DFT-PBEsol run on Ir2HfSc (No. 139) finished: density of states within about 0.2 eV of the Fermi energy = 0.463 states/eV per atom, average vF = 5.416 10⁵ m/s, arithmetic mean of the Voigt and Reuss shear moduli = 75.72 GPa, Young's modulus (Voigt–Reuss–Hill average) = 202.1 GPa, C11 = 286.8 GPa, C12 = 142.2 GPa
r2SCAN+rVV10 run on ordered Ta0.75Nb0.25Al (No. 6) finished: density of states within about 0.2 eV of the Fermi energy = 0.466 states/eV per atom
HSEsol run on AlHf2Si2 (No. 71) finished: density of states within about 0.2 eV of the Fermi energy = 0.340 states/eV per atom
DFT (r2SCAN) run on YZr2 (R-3m) finished: density of states within about 0.2 eV of the Fermi energy = 1.289 states/eV per atom, average vF = 2.618 10⁵ m/s, free-carrier plasma energy averaged over all directions = 3.424 eV, basal-plane Drude plasma energy ħω_p = 3.480 eV, directionally averaged resistivity–mean free path product = 13.36 10⁻¹⁶ Ω m², in-plane ρλ product = 13.01 10⁻¹⁶ Ω m²